{"compound": "La₂Ir₂Al", "space_group": "C2/c, #15", "method": "DFT-r2SCAN", "D(EF) with spin-orbit interaction [per eV per atom]": 0.37, "atomisation energy per atom including spin-orbit effects [eV/atom]": 5.68}
{"compound": "Ni₉Pt₂Cu", "space_group": "P4/mmm, #123", "method": "DFT-r2SCAN", "D(EF) with spin-orbit interaction [per eV per atom]": 1.11, "atomisation energy per atom including spin-orbit effects [eV/atom]": 4.64}
{"compound": "BaRh₄Sn₆", "space_group": "I4̄2m, #121", "method": "DFT-r2SCAN", "D(EF) with spin-orbit interaction [per eV per atom]": 0.29}
{"compound": "Ta₃Nb₅", "space_group": "P4/mmm, #123", "method": "DFT-r2SCAN", "D(EF) with spin-orbit interaction [per eV per atom]": 1.41, "atomisation energy per atom including spin-orbit effects [eV/atom]": 6.79}